Calculated properties

crystal	symmetry	theory	result
Mo1 Ru1 Ti6	I4/mmm, tetragonal	r2SCAN	shortest Ti–Mo bond length 2.66 Å; shortest Ti–Ru bond length 2.66 Å; nearest-neighbour spacing d(Ti–Ti) 2.87 Å
Ca3 Cr1 N4	Pbca, orthorhombic	r2SCAN	effective mass of electrons 1.90 m₀
Al6 Cu3 Rh1	Pnnm, orthorhombic	r2SCAN	product of resistivity and electron mean free path along the least favourable axis 19.1 ×10⁻¹⁶ Ω m²
In1 Nb1 V2	P4/mmm, tetragonal	r2SCAN	unscreened free-carrier plasma energy ħω_p 2.27 eV; smallest principal Drude plasma energy ħω_p 1.52 eV; lowest bulk plasmon energy 14.90 eV; solar absorptance αs (opaque) 46 %; visible light transmittance of a 10 nm film 16 %; hyperbolic window width 0.00 eV